{"formula": "P42/nmc-phase ZrO2 with 3.12% Si cation substitution and uncompensated vacancies on 1.56% of the O sites", "case": "σ = 0, single SQS configuration, Zr31SiO63", "xc": "PBEsol", "remark": "the same calculation in r2SCAN+rVV10 missed its lab check", "ΔE vs. Pca2_1 [meV per formula unit]": -2.4}
{"formula": "Ce-doped m-ZrO2 (P21/c), 9.38 cat% Ce", "case": "σ = 0, single SQS configuration, Zr29Ce3O64", "xc": "r2SCAN+rVV10", "remark": "not checked against measurements", "ΔE vs. Pca2_1 [meV per formula unit]": -13.4}
{"formula": "dual cation-doped m-Hf0.5Zr0.5O2 (P21/c) with La on 12.5% and Ce on 6.25% of cation sites and charge-compensating vacancies on 3.12% of O sites", "case": "σ = 0, single SQS configuration, Hf13Zr13La4Ce2O62", "xc": "r2SCAN+rVV10", "remark": "not checked against measurements; the polar phase is strongly distorted", "ΔE vs. Pca2_1 [meV per formula unit]": 40.9}
{"formula": "nonpolar orthorhombic Pbcn polymorph of HfO2 at cation fractions of 6.25% Lu and 6.25% Ta", "case": "σ = 0, single SQS configuration, Hf28Lu2Ta2O64", "xc": "HSE06 on r2SCAN+rVV10 geometries", "remark": "not checked against measurements", "ΔE vs. Pca2_1 [meV per formula unit]": -9.8}
{"formula": "Gd:HfO2 in the antipolar Pbca phase, 6.25 cation% Gd, with compensating V_O on 1.56% of O sites", "case": "σ = 0, single SQS configuration, Hf30Gd2O63", "xc": "LDA", "remark": "not checked against measurements", "ΔE vs. Pca2_1 [meV per formula unit]": -10.8}
{"formula": "Gd-Ta co-doped m-Hf0.5Zr0.5O2 (P21/c), 6.25 cat% Gd and 6.25 cat% Ta", "case": "σ = 0, single SQS configuration, Hf14Zr14Gd2Ta2O64", "xc": "HSE06 on r2SCAN+rVV10 geometries", "remark": "not checked against measurements", "ΔE vs. Pca2_1 [meV per formula unit]": -55.9}
{"formula": "La,Al-codoped t-HfO2 (P42/nmc) with 3.12% La and 3.12% Al on the cation sublattice and 1.56% of O sites vacant for charge compensation", "case": "σ = 0, single SQS configuration, Hf30LaAlO63", "xc": "PBEsol", "remark": "the same calculation in r2SCAN+rVV10 missed its lab check; the tetragonal cell is distorted, and is tetragonal only on average", "ΔE vs. Pca2_1 [meV per formula unit]": 7.9}
{"formula": "Hf0.5Zr0.5O2 in the tetragonal P42/nmc phase with 12.5% indium and 12.5% niobium substitution on the cation sublattice", "case": "σ = 0, single SQS configuration, Hf12Zr12In4Nb4O64", "xc": "PBEsol", "remark": "the same calculation in r2SCAN+rVV10 missed its lab check", "ΔE vs. Pca2_1 [meV per formula unit]": 33.9}
{"formula": "non-polar orthorhombic (Pbcn) HfO2 with Gd on 3.12% of the cation sites and F on 1.56% of the anion sites", "case": "stress-free, one quasi-random Hf31GdO63F cell", "xc": "PBEsol", "remark": "not checked against measurements", "ΔE vs. Pca2_1 [meV per formula unit]": 67.3}
{"formula": "tetragonal (P42/nmc) Hf0.5Zr0.5O2 with Sn on 6.25% of the cation sites and uncompensated vacancies on 1.56% of the O sites", "case": "stress-free, one quasi-random Hf15Zr15Sn2O63 cell", "xc": "PBEsol", "remark": "the same calculation in r2SCAN+rVV10 missed its lab check", "ΔE vs. Pca2_1 [meV per formula unit]": 35.9}
{"formula": "antipolar orthorhombic (Pbca) HfO2 with Sc on 6.25% of the cation sites and compensating vacancies on 1.56% of the O sites", "case": "stress-free, one quasi-random Hf30Sc2O63 cell", "xc": "r2SCAN+rVV10", "remark": "not checked against measurements", "ΔE vs. Pca2_1 [meV per formula unit]": -15.7}
{"formula": "antipolar orthorhombic (Pbca) ZrO2 with Nb on 3.12% of the cation sites and N on 1.56% of the anion sites", "case": "stress-free, one quasi-random Zr31NbO63N cell", "xc": "LDA", "remark": "not checked against measurements", "ΔE vs. Pca2_1 [meV per formula unit]": -9.8}
{"formula": "Nd:Hf0.5Zr0.5O2 in the antipolar Pbca phase, 12.5 cation% Nd, with compensating V_O on 3.12% of O sites", "case": "σ = 0, single SQS configuration, Hf14Zr14Nd4O62", "xc": "LDA", "remark": "not checked against measurements", "ΔE vs. Pca2_1 [meV per formula unit]": -2.7}
{"formula": "monoclinic (P21/c) ZrO2 with Yb on 18.8% of the cation sites and compensating vacancies on 4.69% of the O sites", "case": "stress-free, one quasi-random Zr26Yb6O61 cell", "xc": "HSE06 on r2SCAN+rVV10 geometries", "remark": "not checked against measurements; the polar phase is strongly distorted; the monoclinic phase is strongly distorted", "ΔE vs. Pca2_1 [meV per formula unit]": -34.5}
{"formula": "antipolar orthorhombic (Pbca) HfO2 with Al on 6.25% of the cation sites, compensating vacancies on 1.56% of the O sites and uncompensated vacancies on 1.56% of the O sites", "case": "stress-free, one quasi-random Hf30Al2O62 cell", "xc": "r2SCAN", "remark": "not checked against measurements", "ΔE vs. Pca2_1 [meV per formula unit]": 16.7}
{"formula": "tetragonal (P42/nmc) ZrO2 with Al on 9.38% of the cation sites and V on 9.38% of the cation sites", "case": "stress-free, one quasi-random Zr26Al3V3O64 cell", "xc": "r2SCAN+rVV10", "remark": "this method missed its lab check; the polar phase is strongly distorted; the tetragonal cell is distorted, and is tetragonal only on average", "ΔE vs. Pca2_1 [meV per formula unit]": -51.1}
{"formula": "monoclinic (P21/c) Hf0.5Zr0.5O2 with Ti on 3.12% of the cation sites", "case": "stress-free, one quasi-random Zr16Hf15TiO64 cell", "xc": "PBEsol", "remark": "not checked against measurements", "ΔE vs. Pca2_1 [meV per formula unit]": -58.0}
{"formula": "antipolar orthorhombic (Pbca) ZrO2 with Y on 6.25% of the cation sites, Gd on 6.25% of the cation sites and compensating vacancies on 3.12% of the O sites", "case": "stress-free, one quasi-random Zr28Y2Gd2O62 cell", "xc": "LDA", "remark": "not checked against measurements; a more distorted form of the stress-free polar phase is lower", "ΔE vs. Pca2_1 [meV per formula unit]": -20.3}
{"formula": "tetragonal (P42/nmc) HfO2 with N on 9.38% of the anion sites and compensating vacancies on 4.69% of the O sites", "case": "stress-free, Hf32O55N6 cell", "xc": "HSE06 on r2SCAN+rVV10 geometries", "remark": "the same calculation in r2SCAN+rVV10 missed its lab check", "ΔE vs. Pca2_1 [meV per formula unit]": -9.8}
{"formula": "O-deficient, Mn-doped monoclinic Hf0.5Zr0.5O2 (P21/c), 3.12% of cation sites holding Mn and 1.56% of O sites empty for charge neutrality", "case": "σ = 0, single SQS configuration, Zr16Hf15MnO63", "xc": "PBEsol", "remark": "not checked against measurements", "ΔE vs. Pca2_1 [meV per formula unit]": -53.8}
{"formula": "tetragonal HfO2 in P42/nmc with Zr on 50% of cation sites, dopants filling adjacent cation planes in sequence, normal to b of the polar phase", "case": "fully relaxed Hf16Zr16O64 supercell", "xc": "r2SCAN", "remark": "the same calculation in r2SCAN+rVV10 missed its lab check", "ΔE vs. Pca2_1 [meV per formula unit]": 56.9}
{"formula": "antipolar Pbca-Hf0.5Zr0.5O2 with 12.5% of the host cations replaced by aluminum and 12.5% by niobium", "case": "σ = 0, single SQS configuration, Hf12Zr12Al4Nb4O64", "xc": "r2SCAN+rVV10", "remark": "not checked against measurements", "ΔE vs. Pca2_1 [meV per formula unit]": 23.2}
{"formula": "antipolar orthorhombic (Pbca) HfO2 with Al on 12.5% of the cation sites and compensating vacancies on 3.12% of the O sites, with the dopants filling adjacent cation planes in turn, normal to the polar phase's b axis", "case": "fully relaxed Hf28Al4O62 supercell", "xc": "LDA", "remark": "not checked against measurements", "ΔE vs. Pca2_1 [meV per formula unit]": 1.9}
{"formula": "oxygen-deficient monoclinic HfO2 (P21/c) with Y at a cation fraction of 6.25%, compensating vacancies at 1.56% of the oxygen positions and plane-by-plane dopant filling of contiguous cation planes normal to the polar cell's b axis", "case": "fully relaxed Hf30Y2O63 supercell", "xc": "r2SCAN", "remark": "not checked against measurements", "ΔE vs. Pca2_1 [meV per formula unit]": -53.3}